{"formula": "Ba3Si2As4", "sg": "#15", "xc": "r²SCAN+rVV10", "energy of formation [eV/atom]": -0.9}
{"formula": "Sn2MnO2Br2", "sg": "#12", "xc": "r²SCAN+U+rVV10 shifted to the HSE06 gap", "refractive index at long wavelengths": 2.27, "electronic permittivity": 5.16, "refractive index at 589 nm": 2.40, "birefringence at long wavelengths": 0.224, "birefringence at 589 nm": 0.311, "Abbe number": 12}
{"formula": "CuBiGe2O6", "sg": "#15", "xc": "r2SCAN meta-GGA", "nearest neighbours (Ge–O) [Å]": 1.74, "nearest neighbours (Cu–O) [Å]": 1.87, "nearest neighbours (Bi–O) [Å]": 2.35}
{"formula": "ReLaBaN4", "sg": "#11", "xc": "r²SCAN shifted to the HSE06 gap", "refractive index at 589 nm (along b)": 2.44, "refractive index at 589 nm (nearly perpendicular to the ab plane)": 2.44, "refractive index at 589 nm (at 5° from a)": 2.54}
{"formula": "Li3V2H2P4O16", "sg": "#1", "xc": "r²SCAN+U", "hole mass (at 4° from the normal to the bc plane) [m_e]": 7.6, "hole mass (at 9° from b) [m_e]": 20}
{"formula": "Ni2La2SbP", "sg": "#187", "xc": "r2SCAN meta-GGA", "states at Fermi level with spin-orbit coupling [per eV per atom]": 0.46}
{"formula": "UCeO5", "sg": "#15", "xc": "r2SCAN meta-GGA", "electron mass (along c) [m_e]": 28, "electron mass (along b) [m_e]": 29}
{"formula": "C6H8N12Zn", "sg": "P-1", "xc": "r²SCAN+rVV10", "elastic constant (C24) [GPa]": 0.4, "elastic constant (C25) [GPa]": -0.9, "elastic constant (C26) [GPa]": 0.3, "elastic constant (C34) [GPa]": 0.3, "elastic constant (C35) [GPa]": 4.3, "elastic constant (C36) [GPa]": -0.8}
{"formula": "Co2Sb3Te", "sg": "#6", "xc": "r2SCAN meta-GGA", "electrons per atom (filled shells, Te 5s)": 1.8, "band centre from the Fermi level (filled shells, Te 5s) [eV]": -11.91, "electrons per atom (filled shells, Te 5p)": 4.1, "band centre from the Fermi level (filled shells, Te 5p) [eV]": -3.76}
{"formula": "Ba2AsTe5", "sg": "#8", "xc": "r²SCAN+rVV10", "energy of formation [eV/atom]": -1.0}
{"formula": "AlZnLa4", "sg": "#12", "xc": "r2SCAN meta-GGA", "site moments (Zn) [μB]": -0.08, "site moments (Al) [μB]": -0.04}
{"formula": "RuRaF6", "sg": "#166", "xc": "r2SCAN meta-GGA", "field gradient Vzz (F) [×10²¹ V/m²]": 13.3, "field gradient's asymmetry (F)": 0.08}
{"formula": "Pt5Ni2Co2", "sg": "#12", "xc": "r2SCAN meta-GGA", "mean Bader basin volume (Co) [Å³]": 9.9, "mean Bader basin volume (Ni) [Å³]": 10.3, "mean Bader basin volume (Pt) [Å³]": 16.3}
{"formula": "TiRhPdIn", "sg": "F-43m", "xc": "r2SCAN meta-GGA", "permittivity at 633 nm (ε1)": 6.2, "permittivity at 633 nm (ε2)": 15}
{"formula": "SnPtSi", "sg": "#166", "xc": "r2SCAN meta-GGA", "shear modulus [GPa]": 26.3, "Young's modulus [GPa]": 71.7, "Poisson ratio": 0.36, "density [g/cm³]": 9.55, "hydrostatic bulk modulus [GPa]": 87.5, "universal anisotropy index": 1.2}
{"formula": "In3TlBr4", "sg": "#65", "xc": "r²SCAN+rVV10", "electrons per atom (filled shells, Tl 6s)": 2.0, "band centre from the valence band top (filled shells, Tl 6s) [eV]": -4.92, "electrons per atom (filled shells, Tl 6p)": 0.8, "electrons per atom (filled shells, In 5s)": 1.9, "band centre from the valence band top (filled shells, In 5s) [eV]": -3.20, "electrons per atom (filled shells, In 5p)": 0.8}
{"formula": "Y4AgIn3", "sg": "P4/mmm", "xc": "r2SCAN meta-GGA", "permittivity at 633 nm (ε1)": -1.2, "permittivity at 633 nm (ε2)": 22}
{"formula": "AlV3C", "sg": "#63", "xc": "r2SCAN meta-GGA", "field gradient Vzz (Al) [×10²¹ V/m²]": 2.36, "field gradient's asymmetry (Al)": 0.89, "quadrupole coupling size (Al) [MHz]": 8.37, "highest NQR line (Al) [MHz]": 2.26, "field gradient Vzz (C) [×10²¹ V/m²]": 0.59, "field gradient's asymmetry (C)": 0.06}
{"formula": "BiGdLi4O6", "sg": "#5", "xc": "r2SCAN meta-GGA", "energy above hull [meV/atom]": 56, "cohesive energy [eV/atom]": 4.56, "density [g/cm³]": 5.94, "formation energy with spin-orbit coupling [eV/atom]": -2.053}
{"formula": "Pd8Ge2Sb", "sg": "#12", "xc": "r2SCAN meta-GGA", "absorption of a small sphere in water (400 to 700 nm) [μm²/μm³]": 20, "absorption of a small sphere in water (700 to 1350 nm) [μm²/μm³]": 5.9}
{"formula": "orthorhombic K2Co2S3O12", "xc": "HSE06 hybrid DFT", "sizes of the largest moments within atomic spheres (Co) [μB]": 2.67}
{"formula": "Sc2ZrO", "sg": "Cmmm", "xc": "r2SCAN meta-GGA", "reflectance (450 nm) [%]": 47, "reflectance (550 nm) [%]": 49, "reflectance (633 nm) [%]": 50, "reflectance (650 nm) [%]": 51}
{"formula": "Na2Ag2PuTe4", "sg": "C2/m", "xc": "r²SCAN+rVV10", "calculated band gap with spin-orbit coupling [eV]": 0.00}
{"formula": "Zn11PdZr", "sg": "#12", "xc": "r2SCAN meta-GGA", "nearest neighbours (Zn–Zn) [Å]": 2.52, "nearest neighbours (Pd–Zn) [Å]": 2.54, "nearest neighbours (Zr–Zn) [Å]": 3.04}
{"formula": "In2ZnPt2", "sg": "#164", "xc": "r2SCAN meta-GGA", "reflectance (450 nm) [%]": 54, "reflectance (550 nm) [%]": 46, "reflectance (633 nm) [%]": 39, "reflectance (650 nm) [%]": 41}
{"formula": "ZnSr2TeO6", "sg": "#12", "xc": "r2SCAN meta-GGA", "quadrupole coupling size (Zn) [MHz]": 1.80, "highest NQR line (Zn) [MHz]": 0.483, "field gradient Vzz (Te) [×10²¹ V/m²]": -0.38, "field gradient's asymmetry (Te)": 0.58}
{"formula": "AlLuO3", "sg": "#167", "xc": "r²SCAN + spin-orbit coupling", "valence spin splitting [meV]": 0.00, "valence spin splitting coefficient α [eV Å]": 0.00, "conduction spin splitting [meV]": 0.00, "conduction spin splitting coefficient α [eV Å]": 0.00}
{"formula": "NdCe2Rb3S6", "sg": "#12", "xc": "r²SCAN+rVV10", "net moment without the 4f moments of Nd [μB per formula unit]": 2, "magnetisation without the 4f moments of Nd [T]": 0.066}
{"formula": "Al4CuPd2Y", "sg": "#166", "xc": "r2SCAN meta-GGA", "calculated band gap [eV]": 0.0}
{"formula": "ThCe2Sr3N6", "sg": "#12", "xc": "r2SCAN meta-GGA", "electrons per atom (filled shells, Th 5f)": 0.7, "band centre from the valence band top (filled shells, Th 5f) [eV]": -0.99, "electrons per atom (filled shells, N 2p)": 4.2, "band centre from the valence band top (filled shells, N 2p) [eV]": -1.21}
{"formula": "Cu5ScS4", "sg": "Immm", "xc": "r2SCAN meta-GGA", "distance to the next valence band [eV]": 0.19}
{"formula": "Rb2HPO3", "sg": "Pnma", "xc": "r2SCAN meta-GGA", "mean electron mass [m_e]": 1.60}